Simulation summary

formula & symmetry & case & functional & remark & result \\
\hline
monoclinic HfO2 & P21/c & F on O's site next to S on O's site, charge 0, spin 1/2, on the O site with 3 Hf at a mean 2.08 Å and the O site with 3 Hf at a mean 2.08 Å, about C1 symmetry, nucleus: S with 4 Hf at 2.40 to 3.03 Å, 1 F at 2.63 Å and 2 O at 2.73 to 2.75 Å, part of the defect, 2.4 Å from the atom with the most spin & r2SCAN on HSE06 geometries & this charge is never the stable one & ³³S quadrupolar coupling constant C$_Q$ -6.92 MHz; spin density integrated over the atom's Voronoi cell 0.018 electrons \\
zinc-blende SiGe & F$\bar{4}$3m, no. 216 & $\mathrm{S_{Si}}$ defect, an ordered alloy, charge +1, spin 1/2, about Td symmetry, nucleus: S with 4 Ge at 2.51 Å, part of the defect, 2.51 Å from the atom with the most spin & HSE & - & ³³S quadrupolar coupling constant C$_Q$ 0.00 MHz; spin density integrated over the atom's Voronoi cell 0.045 electrons; s-projected spin magnetization within the atom's PAW sphere 0.066 electrons; p contribution to the site's PAW-sphere spin magnetisation -0.025 electrons; N$_d$↑ − N$_d$↓ in the atom's PAW sphere 0.001 electrons \\
wurtzite GaN & - & $\mathrm{Ca_{Ga}}$–$\mathrm{S_{N}}$ center, charge +1, spin 1/2, about Cs symmetry, nucleus: S with 3 Ga at 2.23 to 2.24 Å and 1 Ca at 2.53 Å, part of the defect, 3.55 Å from the atom with the most spin & r2SCAN on HSE06 geometries & - & ³³S quadrupolar coupling constant C$_Q$ 11.1 MHz; spin density integrated over the atom's Voronoi cell 0.005 electrons \\
monoclinic Ga$_2$O$_3$ & - & $\mathrm{Fe_{Ga}}$–$\mathrm{S_{O}}$ center, charge 0, spin 5/2, on the O site with 3 Ga at a mean 1.91 Å and the Ga site with 6 O at a mean 2.00 Å, about C1 symmetry, nucleus: S with 2 Ga at 2.18 to 2.28 Å and 1 Fe at 2.31 Å, part of the defect, 2.31 Å from the atom with the most spin & PBEsol on HSE06 geometries & - & ³³S quadrupolar coupling constant C$_Q$ -7.90 MHz; spin density integrated over the atom's Voronoi cell 0.167 electrons \\
alpha-quartz SiO$_2$ & - & $\mathrm{S_{O}}$–$\mathrm{Cu_{i}}$ center, charge 0, spin 1/2, about C1 symmetry, nucleus: S with 2 Si at 2.04 to 2.42 Å and 1 Cu at 2.22 Å, part of the defect, 2.22 Å from the atom with the most spin & HSE & this charge is never the stable one & ³³S quadrupolar coupling constant C$_Q$ 15.4 MHz; electric field gradient asymmetry parameter 0.45; spin density integrated over the atom's Voronoi cell 0.231 electrons; s-projected spin magnetization within the atom's PAW sphere 0.018 electrons; p contribution to the site's PAW-sphere spin magnetisation 0.142 electrons; N$_d$↑ − N$_d$↓ in the atom's PAW sphere 0.006 electrons \\
B4 ZnO & - & $\mathrm{S_{O}}$–$\mathrm{V_{Zn}}$ center, charge -1, spin 1/2, about Cs symmetry, nucleus: S with 3 Zn at 2.30 to 2.31 Å, part of the defect and with the most spin & DD-PBE0 on HSE06 geometries & this charge is never the stable one & ³³S quadrupolar coupling constant C$_Q$ -30.1 MHz; spin density integrated over the atom's Voronoi cell 0.548 electrons \\
4H-SiC & P63mc & N on C's site next to S on C's site, 4H polytype, charge 0, spin 1/2, on the hexagonal site of C and the quasi-cubic site of C, about Cs symmetry, nucleus: S with 4 Si at 2.15 to 2.46 Å, part of the defect, 2.33 Å from the atom with the most spin & HSE & probably depends on the cell's size & ³³S quadrupolar coupling constant C$_Q$ 7.92 MHz; electric field gradient asymmetry parameter 0.64; spin density integrated over the atom's Voronoi cell 0.021 electrons; s-projected spin magnetization within the atom's PAW sphere 0.006 electrons; p contribution to the site's PAW-sphere spin magnetisation 0.010 electrons; N$_d$↑ − N$_d$↓ in the atom's PAW sphere 0.001 electrons \\
wurtzite AlN & - & $\mathrm{Ge_{Al}}$–$\mathrm{S_{N}}$ center, charge +1, spin 1/2, about Cs symmetry, nucleus: S with 3 Al at 2.23 to 2.27 Å and 1 Ge at 2.34 Å, part of the defect, 2.34 Å from the atom with the most spin & PBEsol on HSE06 geometries & this charge is never the stable one & ³³S quadrupolar coupling constant C$_Q$ -6.31 MHz; spin density integrated over the atom's Voronoi cell -0.004 electrons \\
zinc-blende InP & - & $\mathrm{O_{P}}$–$\mathrm{S_{P}}$ center, charge +1, spin 1/2, about Cs symmetry, nucleus: S with 4 In at 2.63 to 2.72 Å, part of the defect, 2.72 Å from the atom with the most spin & HSE & this charge is never the stable one & ³³S quadrupolar coupling constant C$_Q$ 2.59 MHz; electric field gradient asymmetry parameter 0.76; spin density integrated over the atom's Voronoi cell 0.029 electrons; s-projected spin magnetization within the atom's PAW sphere 0.004 electrons; p contribution to the site's PAW-sphere spin magnetisation 0.012 electrons; N$_d$↑ − N$_d$↓ in the atom's PAW sphere 0.001 electrons \\